Calculated properties

transition-state theory on rev-vdW-DF2//r2SCAN+rVV10 (no better than guessing on published processes) gives the initial uptake of tricarbonyl(trimethylenemethane)ruthenium after the inhibitor butanal (100 Pa; a full layer wherever it stays) on uncovered TiN(100) vs. amorphous Si3N4 functionalized with NH2 at 4.3/nm² and NH at 4.3/nm² (precursor at 10 Pa) (remark: this method missed its lab check on sticking probabilities; first steps on ideal surfaces, not a film's selectivity; one patch of a glass that a learned potential made; the limits are for a further step that takes 1 s or no time; the slab has a lower form; this approach missed its lab check on selectivity; uptake on TiN(100) is rough) a lower-bound estimate of the decadic logarithm of the uptake-rate ratio of TiN(100) to Si3N4 at 150 °C of -23.7, a lower-bound estimate of the decadic logarithm of the uptake-rate ratio of TiN(100) to Si3N4 at 250 °C of -19.7, a lower-bound estimate of the decadic logarithm of the uptake-rate ratio of TiN(100) to Si3N4 at 350 °C of -18.2, an upper-bound log10 uptake-rate ratio TiN(100)/Si3N4 at 150 °C of -18.5, an upper-bound log10 uptake-rate ratio TiN(100)/Si3N4 at 250 °C of -14.2 and an upper-bound log10 uptake-rate ratio TiN(100)/Si3N4 at 350 °C of -12.1.